Relaxed structures from a DFT study of these cases:
- B on C's site with added H near the interface of SiO2 on the polar faces of 4H-SiC
- B on C's site near the interface of SiO2 on the polar faces of 4H-SiC

They can include metastable forms and reference structures, such as a clean host or a free molecule. Learned potentials proposed many of the starting structures, and made any amorphous part.

A periodic cell (BC90H9O63Si120, charge +2), relaxed in r2SCAN:
283
Lattice="11.0972 0 0 -0.4268 11.089 0 -0.8096 0.6209 25.9901" pbc="T T T"
C 4.063 4.629 0.494
C 4.932 1.63 0.634
C 3.175 7.619 0.61
C 10.856 0.105 0.744
C 7.966 1.035 0.712
C 1.889 2.378 0.744
C 0.971 5.293 0.703
C 6.164 6.856 0.682
C 8.282 9.02 0.684
C 2.321 10.555 0.739
C 10.016 3.043 0.768
C 7.034 3.882 0.759
C 9.19 6.058 0.788
C 0.188 8.284 0.783
C 5.306 9.81 0.765
Si 2.758 5.852 1.15
Si 3.628 2.896 1.215
Si 7.036 10.315 1.243
Si 6.594 2.169 1.325
Si 5.739 5.126 1.273
Si 7.855 7.321 1.333
Si 4.881 8.08 1.31
Si 1.9 8.815 1.319
Si 4.034 11.038 1.339
Si 1.462 0.655 1.357
Si 0.604 3.572 1.365
Si 8.739 4.31 1.366
Si -0.222 6.588 1.418
Si 9.985 9.496 1.356
Si 9.638 1.357 1.473
C 2.752 5.837 3.114
C 1.474 0.663 3.245
C 6.601 2.144 3.218
C 3.623 2.892 3.153
C 8.74 4.353 3.243
C 5.733 5.104 3.181
C 7.881 7.312 3.219
C 4.883 8.063 3.199
C 1.907 8.799 3.213
C 10.005 9.516 3.244
C 7.041 10.304 3.171
C 4.039 11.028 3.226
C 9.609 1.381 3.312
C 0.623 3.605 3.25
C -0.219 6.567 3.272
Si 6.177 0.42 3.834
Si 3.188 1.172 3.835
Si 5.314 3.381 3.82
Si 2.344 4.122 3.806
Si 7.441 5.59 3.836
Si 4.451 6.335 3.804
Si 1.499 7.07 3.833
Si 6.595 8.566 3.817
Si 3.608 9.296 3.838
Si 0.215 1.891 3.902
Si 8.308 2.629 3.862
Si 10.447 4.841 3.872
Si 9.584 7.802 3.872
Si 0.623 10.022 3.862
Si 8.73 10.746 3.878
C 6.179 0.407 5.732
C 8.313 2.63 5.745
C 5.324 3.372 5.735
C 2.349 4.118 5.737
C 7.444 5.591 5.735
C 4.456 6.334 5.716
C 1.492 7.071 5.734
C 6.593 8.559 5.724
C 3.609 9.287 5.734
C 3.192 1.162 5.753
C 0.209 1.895 5.784
C 10.445 4.85 5.756
C 9.587 7.805 5.76
C 0.626 10.027 5.764
C 8.73 10.751 5.767
Si 6.61 2.128 6.333
Si 5.734 5.107 6.348
Si 4.047 11.001 6.345
Si 1.485 0.664 6.391
Si 9.588 1.391 6.369
Si 3.629 2.878 6.35
Si 0.635 3.628 6.367
Si 8.731 4.359 6.358
Si 2.762 5.848 6.367
Si -0.215 6.577 6.361
Si 7.869 7.323 6.353
Si 4.889 8.057 6.353
Si 1.91 8.794 6.375
Si 10.015 9.528 6.388
Si 7.024 10.269 6.38
C 9.594 1.393 8.25
C 6.635 2.124 8.211
C 8.721 4.362 8.242
C 5.722 5.109 8.242
C -0.217 6.588 8.243
C 7.863 7.332 8.235
C 4.04 10.965 8.235
C 1.484 0.677 8.29
C 3.513 2.986 8.267
C 0.612 3.649 8.254
C 2.738 5.877 8.271
C 4.887 8.046 8.257
C 1.903 8.808 8.273
C 10.014 9.537 8.278
C 7.021 10.274 8.282
Si 6.994 3.858 8.845
Si 9.162 6.117 8.83
Si 7.916 0.902 8.915
Si 5.11 1.43 8.94
Si 1.829 2.413 8.931
Si 10.019 3.113 8.856
Si 4.019 4.697 8.922
Si 1.041 5.361 8.918
Si 6.173 6.828 8.893
Si 3.183 7.586 8.921
Si 0.197 8.304 8.905
Si 8.303 9.042 8.907
Si 5.327 9.741 8.921
Si 2.331 10.522 8.923
Si -0.658 11.261 8.912
H 3.962 2.584 9.232
C 10.05 3.103 10.722
C 7.007 3.876 10.694
C 9.163 6.135 10.682
C 7.893 0.926 10.827
C 1.892 2.42 10.835
C 4.031 4.635 10.829
C 1.046 5.352 10.829
C 6.166 6.835 10.791
C 3.186 7.576 10.829
C 0.182 8.297 10.797
C 8.29 9.053 10.802
C 5.309 9.766 10.826
C 2.301 10.5 10.809
C -0.671 11.279 10.804
B 4.89 1.636 10.869
Si 8.737 4.387 11.128
Si 1.464 0.68 11.433
Si 5.771 5.107 11.415
Si -0.269 6.577 11.421
Si 7.876 7.313 11.409
Si 1.87 8.795 11.445
Si 10.003 9.55 11.417
Si 9.592 1.439 11.484
Si 6.652 2.217 11.51
Si 0.587 3.646 11.491
Si 2.744 5.866 11.487
Si 4.892 8.057 11.492
Si 7.009 10.29 11.461
Si 3.978 10.953 11.536
Si 3.561 2.955 11.586
C 8.745 4.341 12.851
C 1.476 0.683 13.282
C 5.817 5.084 13.289
C -0.289 6.543 13.318
C 7.899 7.277 13.3
C 1.87 8.798 13.315
C 10.012 9.566 13.281
C 7.015 10.286 13.342
C 9.585 1.458 13.45
C 6.638 2.188 13.434
C 0.562 3.634 13.429
C 2.778 5.866 13.384
C 4.915 8.056 13.425
C 4.008 10.961 13.447
C 3.573 2.938 13.514
Si 7.637 5.449 13.831
Si 8.363 2.895 13.935
Si 10.192 4.81 13.889
Si 1.41 7.083 13.936
Si 9.589 7.827 13.878
Si 0.61 10.053 13.917
Si 6.163 0.428 13.998
Si 3.159 1.145 14.002
Si 0.225 1.881 14.026
Si 5.354 3.424 14.011
Si 4.551 6.305 13.959
Si 6.657 8.534 13.991
Si 8.722 10.783 13.959
Si 2.23 4.214 14.098
Si 3.544 9.209 14.08
C 8.725 4.43 15.183
H 1.248 7.15 15.381
O 9.531 7.958 15.503
O 6.046 0.43 15.606
O 2.95 1.032 15.625
O 5.52 3.643 15.631
O 4.786 6.167 15.579
O 6.984 8.57 15.615
O 0.661 10.226 15.556
O 8.727 10.526 15.584
O 0.433 1.674 15.675
O 1.951 4.503 15.695
O 3.306 8.918 15.68
Si 8.478 9.018 16.169
Si 1.524 0.554 16.263
H 8.706 4.478 16.268
Si 5.174 4.925 16.568
H 10.412 1.803 17.146
Si 2.373 5.135 17.146
O 2.42 6.75 17.131
Si 6.22 0.743 17.176
Si 3.068 8.241 17.158
O 7.45 1.779 17.314
O 3.857 4.564 17.424
O 6.258 5.301 17.692
O 8.745 8.967 17.73
O 4.884 1.453 17.769
O 4.538 8.17 17.805
O 1.642 0.426 17.856
O 6.078 10.396 17.88
O 10.009 1.534 17.981
O 2.084 9.119 18.09
Si 8.594 2.16 18.398
O 1.478 4.569 18.361
O 8.708 3.783 18.513
O 8.943 6.487 18.706
Si 5.571 9.061 18.661
Si 8.382 7.988 18.967
Si 1.466 10.333 18.972
O 6.77 8.062 19.069
Si 4.555 2.214 19.17
O 2.99 2.595 19.292
Si 5.881 5.043 19.295
O 5.487 3.485 19.427
Si 8.702 5.08 19.491
Si 1.876 3.686 19.682
O 0.044 10.022 19.653
O 8.134 1.46 19.784
H 4.827 5.932 19.772
O 4.831 9.552 19.994
O 0.527 2.974 20.228
O 7.235 5.231 20.162
O 2.488 10.675 20.2
O 4.964 1.16 20.317
O 9.037 8.589 20.301
O 9.814 4.869 20.637
Si 4.044 10.763 20.691
Si 10.078 9.704 20.828
O 2.431 4.642 20.897
Si 8.655 1.175 21.282
Si -0.524 3.602 21.305
O 9.243 10.999 21.319
O 9.499 2.489 21.738
O 1.055 6.709 21.748
O -0.23 9.046 22.083
O 7.343 0.93 22.221
Si 1.641 5.255 22.178
O 4.509 10.658 22.242
O 0.395 4.233 22.511
Si 0.195 7.65 22.744
Si 5.619 11.515 23.068
O 9.965 6.805 23.188
O 2.52 5.524 23.516
O 5.226 1.563 23.845
O 1.136 7.92 24.045
O 8.828 4.463 24.091
O 4.105 3.699 24.212
O 9.774 2.03 24.308
O 5.088 5.98 24.304
O 3.943 8.175 24.256
O 6.692 8.232 24.267
O 2.402 10.115 24.324
O 8.714 10.368 24.319
O 6.159 10.643 24.31
O 0.004 11.225 24.317
O 2.615 1.587 24.356
Si 9.593 5.877 24.443
Si 3.679 5.176 24.587
Si 4.07 2.203 24.733
Si 2.446 8.556 24.742
Si 5.328 7.506 24.796
Si 7.322 9.662 24.814
Si 1.503 11.314 24.879
Si 9.638 11.619 24.862
Si 8.803 3.119 25.023
O 7.451 2.134 25.314
O -0.096 5.669 25.276
O 8.564 6.77 25.345
H 0.999 3.012 25.638
H 6.255 4.491 25.653
H -0.642 8.855 25.678
H 4.463 10.441 25.662

A periodic cell (BC90H9O63Si120, charge +2), relaxed in r2SCAN:
283
Lattice="11.0972 0 0 -0.4268 11.089 0 -0.8096 0.6209 25.9901" pbc="T T T"
C 4.059 4.636 0.49
C 4.928 1.636 0.63
C 3.172 7.627 0.608
C 10.851 0.11 0.742
C 7.963 1.041 0.708
C 1.884 2.384 0.739
C 0.965 5.296 0.698
C 6.161 6.863 0.68
C 8.28 9.026 0.684
C 2.317 10.562 0.736
C 10.01 3.048 0.764
C 7.03 3.888 0.756
C 9.188 6.061 0.784
C 0.186 8.289 0.782
C 5.303 9.816 0.763
Si 2.755 5.862 1.149
Si 3.623 2.902 1.213
Si 7.031 10.322 1.245
Si 6.588 2.175 1.324
Si 5.735 5.134 1.273
Si 7.85 7.33 1.335
Si 4.877 8.087 1.311
Si 1.898 8.823 1.321
Si 4.03 11.045 1.339
Si 1.457 0.662 1.356
Si 0.598 3.576 1.363
Si 8.734 4.314 1.367
Si -0.225 6.597 1.42
Si 9.981 9.503 1.358
Si 9.633 1.363 1.474
C 3.619 2.899 3.145
C 2.749 5.845 3.107
C 1.469 0.668 3.241
C 6.597 2.15 3.213
C 0.617 3.609 3.243
C 8.736 4.358 3.242
C 5.729 5.112 3.177
C 7.879 7.317 3.218
C 4.88 8.07 3.198
C 1.905 8.806 3.213
C 10.003 9.521 3.244
C 7.037 10.31 3.171
C 4.035 11.034 3.222
C 9.605 1.386 3.312
C -0.221 6.572 3.271
Si 6.171 0.428 3.837
Si 3.183 1.18 3.834
Si 5.309 3.389 3.818
Si 2.338 4.13 3.799
Si 7.437 5.595 3.838
Si 4.448 6.343 3.806
Si 1.498 7.077 3.836
Si 6.59 8.573 3.82
Si 3.606 9.306 3.843
Si 0.211 1.896 3.903
Si 8.302 2.634 3.865
Si 10.444 4.845 3.874
Si 9.581 7.808 3.876
Si 0.62 10.029 3.864
Si 8.726 10.752 3.882
C 6.174 0.416 5.733
C 3.185 1.173 5.74
C 8.309 2.634 5.745
C 5.316 3.382 5.722
C 2.339 4.132 5.713
C 7.443 5.596 5.734
C 4.454 6.343 5.716
C 1.493 7.075 5.735
C 6.591 8.565 5.723
C 3.607 9.297 5.738
C 0.206 1.897 5.783
C 10.445 4.851 5.756
C 9.586 7.808 5.76
C 0.624 10.031 5.764
C 8.726 10.754 5.768
Si 6.601 2.141 6.336
Si 5.731 5.11 6.349
Si 1.487 0.668 6.393
Si 9.585 1.395 6.373
Si 3.609 2.9 6.351
Si 0.641 3.629 6.37
Si 8.732 4.362 6.359
Si 2.763 5.845 6.371
Si -0.214 6.578 6.363
Si 7.866 7.327 6.355
Si 4.885 8.066 6.36
Si 1.909 8.797 6.378
Si 10.014 9.531 6.391
Si 7.017 10.277 6.383
Si 4.038 11.017 6.355
C 6.617 2.142 8.217
C 8.736 4.363 8.241
C 5.725 5.115 8.24
C -0.212 6.584 8.243
C 7.862 7.335 8.234
C 4.038 11.022 8.247
C 1.485 0.672 8.292
C 9.585 1.394 8.251
C 3.605 2.907 8.251
C 0.646 3.632 8.255
C 2.757 5.847 8.275
C 4.884 8.068 8.263
C 1.907 8.796 8.275
C 10.012 9.537 8.28
C 7.013 10.282 8.282
Si 4.916 1.686 8.801
Si 7.004 3.867 8.833
Si 9.165 6.117 8.828
Si 7.887 0.914 8.908
Si 1.913 2.403 8.925
Si 10.041 3.107 8.852
Si 4.033 4.615 8.921
Si 1.053 5.348 8.915
Si 6.165 6.834 8.89
Si 3.189 7.567 8.92
Si 0.197 8.3 8.905
Si 8.297 9.046 8.905
Si 5.308 9.789 8.92
Si 2.334 10.514 8.913
Si -0.658 11.265 8.911
H 4.203 0.922 10.219
C 10.044 3.097 10.718
C 6.988 3.854 10.686
C 9.155 6.125 10.679
C 7.901 0.912 10.82
C 1.884 2.416 10.836
C 4.022 4.635 10.832
C 1.043 5.346 10.828
C 6.161 6.829 10.789
C 3.182 7.573 10.83
C 0.178 8.289 10.797
C 8.288 9.046 10.801
C 5.304 9.776 10.837
C 2.309 10.495 10.823
C -0.667 11.272 10.804
B 4.844 1.662 10.893
Si 8.723 4.372 11.119
Si 1.462 0.676 11.435
Si 5.761 5.097 11.409
Si -0.275 6.566 11.419
Si 7.871 7.305 11.407
Si 1.866 8.786 11.446
Si 10.001 9.545 11.416
Si 9.593 1.429 11.475
Si 6.655 2.166 11.47
Si 0.579 3.637 11.485
Si 2.741 5.863 11.484
Si 4.889 8.051 11.489
Si 7.014 10.283 11.46
Si 3.526 2.973 11.583
Si 3.987 10.899 11.609
C 8.733 4.333 12.842
C 1.47 0.679 13.286
C 5.808 5.078 13.283
C -0.297 6.533 13.318
C 7.892 7.269 13.299
C 1.864 8.791 13.319
C 10.008 9.559 13.281
C 7.011 10.279 13.343
C 9.577 1.451 13.445
C 6.614 2.174 13.402
C 0.552 3.628 13.427
C 2.769 5.862 13.385
C 4.909 8.05 13.427
C 3.556 2.941 13.52
C 4.002 10.955 13.485
Si 7.626 5.44 13.825
Si 8.347 2.883 13.916
Si 10.18 4.798 13.884
Si 1.401 7.074 13.937
Si 9.583 7.818 13.877
Si 0.605 10.047 13.919
Si 6.166 0.425 14.005
Si 3.145 1.153 14.012
Si 0.214 1.875 14.025
Si 5.341 3.417 13.998
Si 4.543 6.296 13.956
Si 6.652 8.526 13.992
Si 8.719 10.776 13.958
Si 2.217 4.211 14.099
Si 3.536 9.193 14.095
C 8.705 4.414 15.173
H 1.239 7.144 15.383
O 9.525 7.952 15.503
O 6.059 0.439 15.611
O 2.939 1.035 15.635
O 5.522 3.629 15.62
O 4.779 6.155 15.577
O 6.979 8.566 15.617
O 0.657 10.221 15.559
O 8.724 10.521 15.584
O 0.419 1.667 15.676
O 1.931 4.504 15.697
O 3.298 8.907 15.692
Si 8.474 9.013 16.168
Si 1.513 0.55 16.267
H 8.683 4.456 16.259
Si 5.169 4.908 16.559
H 10.407 1.798 17.148
Si 2.368 5.125 17.146
O 2.419 6.74 17.141
Si 6.219 0.745 17.183
Si 3.062 8.231 17.17
O 7.445 1.784 17.326
O 3.85 4.544 17.413
O 6.252 5.288 17.684
O 8.743 8.966 17.73
O 4.879 1.448 17.773
O 4.533 8.167 17.813
O 6.076 10.393 17.881
O 1.209 11.51 17.859
O 10.005 1.529 17.984
O 2.075 9.11 18.099
Si 8.594 2.161 18.403
O 1.475 4.561 18.364
O 8.714 3.784 18.515
O 8.944 6.488 18.709
Si 5.569 9.06 18.664
Si 8.381 7.988 18.968
Si 1.462 10.33 18.976
O 6.769 8.06 19.07
Si 4.55 2.21 19.174
O 2.985 2.589 19.301
Si 5.877 5.039 19.288
O 5.481 3.482 19.429
Si 8.7 5.081 19.492
Si 1.871 3.681 19.686
O 0.039 10.024 19.659
O 8.132 1.464 19.789
H 4.823 5.93 19.763
O 4.833 9.553 19.998
O 0.521 2.973 20.234
O 7.23 5.229 20.156
O 2.486 10.672 20.202
O 4.962 1.159 20.321
O 9.033 8.592 20.303
O 9.807 4.871 20.642
Si 4.042 10.762 20.694
Si 10.073 9.707 20.831
O 2.426 4.642 20.899
Si 8.651 1.178 21.287
Si -0.529 3.604 21.31
O 9.238 11.001 21.324
O 9.494 2.491 21.745
O 1.05 6.711 21.747
O -0.234 9.05 22.086
O 7.339 0.933 22.225
Si 1.637 5.257 22.178
O 4.505 10.656 22.245
O 0.39 4.237 22.515
Si 0.192 7.654 22.743
Si 5.613 11.517 23.069
O 9.96 6.809 23.186
O 2.516 5.529 23.515
O 5.221 1.566 23.843
O 1.134 7.923 24.044
O 8.821 4.467 24.089
O 4.103 3.705 24.209
O 9.769 2.034 24.307
O 5.085 5.987 24.301
O 3.94 8.182 24.254
O 6.691 8.236 24.267
O 2.398 10.121 24.321
O 8.71 10.372 24.318
O 6.154 10.646 24.312
O -0.001 11.23 24.315
O 2.61 1.593 24.353
Si 9.587 5.881 24.438
Si 3.677 5.182 24.585
Si 4.066 2.209 24.73
Si 2.443 8.563 24.739
Si 5.325 7.513 24.794
Si 7.318 9.667 24.813
Si 1.499 11.32 24.876
Si 9.634 11.623 24.861
Si 8.796 3.122 25.021
O 7.445 2.136 25.311
O -0.102 5.682 25.275
O 8.562 6.774 25.346
H 0.993 3.016 25.633
H 6.252 4.497 25.651
H -0.644 8.861 25.677
H 4.461 10.446 25.66

A periodic cell (BC90H9O63Si120, charge +3, net moment 1 μB), relaxed in r2SCAN:
283
Lattice="11.0972 0 0 -0.4268 11.089 0 -0.8096 0.6209 25.9901" pbc="T T T"
C 4.058 4.628 0.492
C 4.931 1.629 0.632
C 3.18 7.619 0.604
C 10.86 0.102 0.738
C 7.968 1.031 0.705
C 1.89 2.377 0.741
C 0.958 5.275 0.683
C 6.175 6.85 0.679
C 8.29 9.018 0.679
C 2.324 10.556 0.734
C 10.015 3.033 0.758
C 7.03 3.876 0.752
C 9.205 6.035 0.759
C 0.197 8.283 0.776
C 5.309 9.808 0.76
Si 3.628 2.894 1.217
Si 2.766 5.863 1.156
Si 7.035 10.316 1.242
Si 6.591 2.163 1.323
Si 5.739 5.124 1.275
Si 7.854 7.337 1.339
Si 4.886 8.082 1.31
Si 1.909 8.822 1.32
Si 4.036 11.038 1.338
Si 1.464 0.653 1.355
Si 0.596 3.557 1.369
Si 8.736 4.292 1.364
Si -0.214 6.611 1.432
Si 9.988 9.501 1.357
Si 9.638 1.349 1.471
C 2.75 5.836 3.111
C 1.476 0.662 3.243
C 6.603 2.142 3.215
C 3.624 2.891 3.152
C 0.623 3.604 3.247
C 8.741 4.351 3.236
C 5.733 5.102 3.179
C 7.888 7.308 3.216
C 4.886 8.06 3.195
C 1.909 8.799 3.211
C 10.009 9.514 3.241
C 7.044 10.301 3.168
C 4.041 11.026 3.223
C 9.611 1.379 3.309
C -0.218 6.566 3.269
Si 6.179 0.418 3.833
Si 3.191 1.17 3.834
Si 5.316 3.378 3.819
Si 2.346 4.118 3.805
Si 7.442 5.585 3.836
Si 4.454 6.333 3.805
Si 1.505 7.073 3.836
Si 6.595 8.566 3.817
Si 3.612 9.295 3.838
Si 0.216 1.887 3.902
Si 8.309 2.625 3.861
Si 10.447 4.837 3.872
Si 9.586 7.806 3.878
Si 0.626 10.023 3.862
Si 8.732 10.745 3.879
C 6.181 0.406 5.73
C 8.315 2.629 5.742
C 5.326 3.371 5.733
C 2.351 4.116 5.736
C 7.446 5.59 5.733
C 4.457 6.333 5.714
C 1.493 7.069 5.733
C 6.595 8.557 5.721
C 3.611 9.284 5.732
C 3.194 1.161 5.751
C 0.21 1.894 5.782
C 10.446 4.849 5.754
C 9.589 7.804 5.76
C 0.627 10.026 5.763
C 8.732 10.75 5.765
Si 6.612 2.127 6.329
Si 3.632 2.876 6.347
Si 5.735 5.106 6.346
Si 4.047 10.999 6.341
Si 1.486 0.663 6.39
Si 9.589 1.391 6.367
Si 0.636 3.626 6.367
Si 8.732 4.357 6.357
Si 2.764 5.846 6.367
Si -0.214 6.576 6.361
Si 7.869 7.321 6.352
Si 4.889 8.055 6.352
Si 1.911 8.794 6.375
Si 10.017 9.528 6.389
Si 7.025 10.268 6.378
C 9.595 1.393 8.249
C 6.637 2.126 8.207
C 8.725 4.361 8.242
C 5.725 5.109 8.241
C -0.215 6.586 8.243
C 7.864 7.331 8.233
C 4.039 10.963 8.231
C 1.484 0.675 8.29
C 3.522 2.977 8.271
C 0.616 3.646 8.254
C 2.741 5.873 8.272
C 4.888 8.046 8.255
C 1.904 8.805 8.271
C 10.014 9.536 8.278
C 7.021 10.274 8.28
Si 6.997 3.859 8.842
Si 9.163 6.117 8.829
Si 7.915 0.902 8.912
Si 5.105 1.434 8.922
Si 1.832 2.409 8.93
Si 10.021 3.112 8.855
Si 4.024 4.696 8.922
Si 1.043 5.359 8.918
Si 6.174 6.829 8.891
Si 3.184 7.584 8.92
Si 0.197 8.303 8.904
Si 8.303 9.042 8.906
Si 5.327 9.742 8.918
Si 2.33 10.519 8.921
Si -0.659 11.26 8.911
H 3.964 2.59 9.248
C 10.053 3.102 10.724
C 7.009 3.881 10.693
C 9.163 6.138 10.681
C 7.883 0.93 10.825
C 1.9 2.417 10.835
C 4.035 4.631 10.83
C 1.047 5.352 10.83
C 6.165 6.84 10.79
C 3.185 7.575 10.829
C 0.18 8.297 10.796
C 8.287 9.057 10.801
C 5.306 9.772 10.824
C 2.296 10.497 10.807
C -0.677 11.28 10.803
B 4.891 1.631 10.861
Si 8.738 4.394 11.13
Si 1.458 0.679 11.437
Si 5.772 5.115 11.42
Si -0.271 6.579 11.424
Si 7.874 7.317 11.411
Si 1.864 8.793 11.448
Si 9.999 9.552 11.42
Si 9.588 1.444 11.49
Si 6.653 2.233 11.517
Si 0.587 3.651 11.498
Si 2.741 5.867 11.493
Si 4.888 8.06 11.496
Si 7.005 10.293 11.464
Si 3.965 10.951 11.541
Si 3.557 2.965 11.603
C 8.747 4.34 12.852
C 1.474 0.684 13.283
C 5.818 5.086 13.291
C -0.289 6.543 13.32
C 7.899 7.278 13.3
C 1.868 8.798 13.316
C 10.01 9.567 13.282
C 7.013 10.288 13.343
C 6.635 2.19 13.434
C 0.563 3.635 13.43
C 2.779 5.866 13.387
C 4.915 8.059 13.426
C 4.005 10.962 13.446
C 9.582 1.459 13.451
C 3.574 2.939 13.519
Si 7.637 5.452 13.836
Si 8.363 2.898 13.941
Si 10.191 4.813 13.895
Si 1.408 7.085 13.942
Si 9.588 7.829 13.883
Si 0.607 10.053 13.922
Si 6.161 0.429 14.002
Si 3.155 1.145 14.009
Si 0.223 1.882 14.032
Si 5.355 3.429 14.021
Si 4.551 6.308 13.966
Si 6.656 8.536 13.995
Si 8.72 10.783 13.963
Si 2.226 4.218 14.108
Si 3.541 9.209 14.087
C 8.722 4.433 15.186
H 1.246 7.15 15.387
O 9.529 7.96 15.506
O 6.04 0.435 15.606
O 2.947 1.032 15.629
O 5.522 3.648 15.637
O 4.787 6.17 15.582
O 6.983 8.571 15.617
O 0.658 10.229 15.558
O 8.725 10.527 15.586
O 0.432 1.677 15.677
O 1.944 4.506 15.701
O 3.301 8.917 15.682
Si 8.477 9.02 16.175
Si 1.521 0.555 16.27
H 8.702 4.482 16.271
Si 5.173 4.93 16.578
O 2.415 6.751 17.132
Si 6.219 0.743 17.179
H 10.423 1.823 17.17
Si 2.369 5.138 17.155
Si 3.064 8.242 17.165
O 7.451 1.779 17.311
O 3.852 4.565 17.424
O 6.255 5.308 17.699
O 8.744 8.97 17.735
O 4.884 1.451 17.773
O 4.536 8.169 17.805
O 1.639 0.431 17.86
O 6.079 10.393 17.876
O 10.006 1.533 17.99
O 2.08 9.123 18.091
Si 8.59 2.163 18.399
O 1.475 4.569 18.369
O 8.708 3.786 18.508
O 8.942 6.489 18.706
Si 5.57 9.062 18.661
Si 8.38 7.988 18.971
Si 1.463 10.336 18.975
O 6.768 8.062 19.072
Si 4.556 2.214 19.174
O 2.991 2.595 19.293
Si 5.881 5.045 19.304
O 5.488 3.486 19.427
Si 8.702 5.082 19.489
Si 1.875 3.681 19.686
O 0.038 10.025 19.652
O 8.125 1.466 19.785
H 4.826 5.931 19.785
O 4.828 9.556 19.991
O 0.529 2.97 20.237
O 7.237 5.23 20.167
O 2.482 10.677 20.204
O 4.962 1.163 20.323
O 9.034 8.589 20.306
O 9.816 4.871 20.633
Si 4.04 10.764 20.689
Si 10.072 9.71 20.824
O 2.431 4.637 20.904
Si 8.649 1.179 21.28
Si -0.528 3.602 21.304
O 9.238 11.004 21.32
O 9.492 2.493 21.741
O 1.059 6.712 21.745
O -0.231 9.055 22.083
O 7.342 0.931 22.227
Si 1.636 5.254 22.175
O 4.503 10.654 22.242
O 0.383 4.242 22.516
Si 0.2 7.66 22.731
Si 5.615 11.509 23.062
O 9.964 6.81 23.175
O 2.508 5.521 23.523
O 5.228 1.551 23.856
O 1.136 7.925 24.041
O 8.821 4.458 24.087
O 4.11 3.698 24.211
O 9.777 2.025 24.303
O 5.088 5.977 24.302
O 3.951 8.177 24.254
O 6.711 8.214 24.273
O 2.412 10.118 24.323
O 8.718 10.361 24.316
O 6.156 10.626 24.302
O 0.007 11.217 24.313
O 2.611 1.592 24.355
Si 9.588 5.869 24.408
Si 3.678 5.173 24.58
Si 4.07 2.201 24.728
Si 2.451 8.558 24.73
Si 5.333 7.502 24.788
Si 7.325 9.658 24.804
Si 1.507 11.315 24.871
Si 9.642 11.613 24.853
Si 8.799 3.106 25.014
O 7.449 2.126 25.309
O -0.112 5.715 25.282
O 8.584 6.767 25.351
H 0.998 3.011 25.635
H 6.25 4.484 25.647
H -0.635 8.852 25.671
H 4.466 10.44 25.657
